DFT results

[MS1] TiAl4 in R-3m: average volume per atom = 16.6 Å^3/atom
[HSE] CaNi4O8 in R-3m: average volume per atom = 11.9 Å^3/atom
[HISS] NbCu in P63/mmc: average volume per atom = 16.2 Å^3/atom
[GGA-PBEsol] Ba3Ga3Ge2SbO14 in P321: average volume per atom = 14.5 Å^3/atom